Simulation summary

When interstitial H (charge +1; 2.6 Å into the Si from the interface; nearest its centre are H at 0.0 Å, Si at 1.6 Å and Si at 1.6 Å) in a stack of SiO₂/Si(111) is calculated with PBEsol on HSE06 geometries (remark: atoms' shifts narrowly missed their lab check; one small model of the interface), the change in Si 2p binding energy on introducing the defect (initial-state model, 2-atom average at 1.6 Å from the defect centre) is 1.04 eV, the change in Si 2p binding energy on introducing the defect (initial-state model, 3-atom average at 3.0 Å from the defect centre) is 0.43 eV, the change in Si 2p binding energy on introducing the defect (initial-state model, 2-atom average at 3.1 Å from the defect centre) is 0.44 eV, the defect-induced Si 2p core-level binding-energy shift without final-state effects, for an individual atom 3.2 Å from the defect centre is 0.43 eV, the change in Si 2p binding energy on introducing the defect (initial-state model, 3-atom average at 3.9 Å from the defect centre) is 0.36 eV and the change in Si 2p binding energy on introducing the defect (initial-state model, 2-atom average at 4.0 Å from the defect centre) is 0.35 eV.
We ran PBEsol on HSE06 geometries on interstitial H (charge +1; 0.9 Å into the Si from the Si/SiO2 interface at the channel's upper face; nearest its centre are H at 0.0 Å, Si at 1.6 Å and Si at 1.6 Å) in a stack of HfO₂/SiO₂ on a (001)-oriented silicon substrate (remark: atoms' shifts narrowly missed their lab check; one small model of the interface) and found that its defect-induced initial-state Si 2p binding-energy shift for one atom 4.0 Å from the defect center (lower-valued of 2 site types at that distance) is 0.34 eV and its defect-induced initial-state Si 2p binding-energy shift for one atom 4.0 Å from the defect center (higher-valued of 2 site types at that distance) is 0.40 eV.